When tritin tetraoxide [P2₁/c, No. 14] is calculated with LDA, the harmonic mean of the directional hole effective masses is 1.251 m_0.
We ran r²SCAN+D3(BJ)-ATM on Al₂GaPSb₂ [Cm, No. 8] and found that its harmonic mean of the directional hole effective masses is 0.207 m_0.
We ran r²SCAN+D3(BJ) on Al₅GaTe₆ [Cm, No. 8] and found that its harmonic mean of the directional hole effective masses is 0.348 m_0, its G_H is 15.75 GPa, its E_VRH is 38.93 GPa, its GaTe–AlTe mixing energy (R3̄m endmembers as reference) is -4.425 meV per atom and its Voigt-Reuss-Hill Poisson ratio ν_VRH is 0.236.
When Li₂MgSSe₃Si [Cm, No. 8] is calculated with TASK (remark: doubtful), the harmonic mean of the directional hole effective masses is 1.144 m_0.
When S₄Se₂Sn₃ [C2/m, No. 12] is calculated with LDA, the harmonic mean of the directional hole effective masses is 0.825 m_0.
We ran r2SCAN on NiO₆Sr₂U [Fm3̄m, No. 225] (remark: doubtful) and found that its harmonic mean of the directional hole effective masses is 1.555 m_0.
When KLi₂Sb [Pmmn, No. 59] is calculated with PBEsol, the harmonic mean of the directional hole effective masses is 0.343 m_0, the G_H is 11.69 GPa, the E_VRH is 28.69 GPa, the highest phonon frequency at q = 0 for the cell used in the calculation is 398.2 1/cm, the Voigt-Reuss-Hill Poisson ratio ν_VRH is 0.227 and the polycrystalline P-wave velocity is 3.501 km s⁻¹.
We ran HSE06 on AgGaHg₂S₄ [I4̄2m, No. 121] and found that its harmonic mean of the directional hole effective masses is 0.410 m_0.
When CuH₆IrK₂ [P3̄m1, No. 164] is calculated with vdW-DF3-opt1 (remark: doubtful), the harmonic mean of the directional hole effective masses is 2.042 m_0.
When Ba₂BiOPZn₂ [P1, No. 1] is calculated with r2SCAN, the harmonic mean of the directional hole effective masses is 0.214 m_0.
When Ag4Zn4Al3GaTe12 [P1] is calculated with r2SCAN (remark: doubtful), the harmonic mean of the directional hole effective masses is 0.641 m_0.
We ran N12 on GeSSe [P2₁/c, No. 14] (remark: doubtful) and found that its harmonic mean of the directional hole effective masses is 2.200 m_0.
We ran TASK on O₄PbZr [I4₁md, No. 109] and found that its harmonic mean of the directional hole effective masses is 1.895 m_0.
When a sheet of ordered InSe₀.₇₅S₀.₂₅ is calculated with PBEsol, the harmonic mean of the directional hole effective masses is 3.908 m_0.
When a sheet of At₂Cd [R3̄m, No. 166] (3 monolayers) is calculated with LAK, the harmonic mean of the directional hole effective masses is 0.545 m_0.
We ran r2SCAN on Al₄As₄K₃O₂Rb [P1, No. 1] (remark: doubtful) and found that its harmonic mean of the directional hole effective masses is 0.472 m_0.
We ran PBEsol on Ag₂S₆Sc₂Sn [C2/m, No. 12] and found that its harmonic mean of the directional hole effective masses is 0.620 m_0, its G_H is 18.56 GPa, its E_VRH is 50.31 GPa, its Voigt-Reuss-Hill Poisson ratio ν_VRH is 0.355 and its polycrystalline P-wave velocity is 4.228 km s⁻¹.
When BaCa₄Pb₃Te₈ [I4/mmm, No. 139] is calculated with PBEsol (remark: doubtful), the harmonic mean of the directional hole effective masses is 0.152 m_0.
When Mo₄S₂Se₅Te [Pm, No. 6] is calculated with r²SCAN+rVV10+SOC, the harmonic mean of the directional hole effective masses is 0.997 m_0 and the Mo₂STe₃–Mo₂SSe₃ mixing energy (Pmn21 endmembers as reference) is 7.792 meV per atom.
We ran optB88-vdW on AgAs₂Cs₄Cu [C2/m, No. 12] and found that its harmonic mean of the directional hole effective masses is 1.083 m_0.
We ran PBEsol on Cu₂KNaTe₂ [P3̄m1, No. 164] and found that its harmonic mean of the directional hole effective masses is 0.165 m_0, its G_H is 20.59 GPa, its E_VRH is 51.54 GPa, its elastic tensor component C11 is 105.0 GPa and its elastic tensor component C12 is 41.53 GPa.
We ran r2SCAN on KNaO₂Tl₂ [Cm, No. 8] and found that its harmonic mean of the directional hole effective masses is 1.514 m_0.
When S₂SeTeW₂ [Cm, No. 8] is calculated with r²SCAN+D3(BJ), the harmonic mean of the directional hole effective masses is 0.873 m_0.
When a sheet of cadmium(II) iodide [P3̄m1, No. 164] (layer number N = 1) is calculated with rVV10, the harmonic mean of the directional hole effective masses is 2.415 m_0.
When CDP [Fdd2, No. 43] is calculated with MGGAC (remark: doubtful), the harmonic mean of the directional hole effective masses is 5.521 m_0.
We ran r2SCAN on Na2CuCaYS4 [P-42m] (remark: doubtful) and found that its harmonic mean of the directional hole effective masses is 1.973 m_0.
When Cl₅Cs₂Ni [I4mm, No. 107] is calculated with PBEsol, the harmonic mean of the directional hole effective masses is 1.871 m_0.
We ran HSE06 on Ge₂Se₃Sn₂Te [Amm2, No. 38] and found that its harmonic mean of the directional hole effective masses is 0.147 m_0.
When LiYF4 [I41/a] is calculated with WC (remark: doubtful), the harmonic mean of the directional hole effective masses is 7.227 m_0.
When ordered Sc₀.₂In₀.₈N [I4/m, No. 87] is calculated with SCAN+rVV10, the harmonic mean of the directional hole effective masses is 0.542 m_0.
When zinc perrhenate [P3̄m1, No. 164] is calculated with TASK (remark: doubtful), the harmonic mean of the directional hole effective masses is 2.524 m_0.
When I₂N₂S [P2₁/c, No. 14] is calculated with MS1, the harmonic mean of the directional hole effective masses is 1.286 m_0.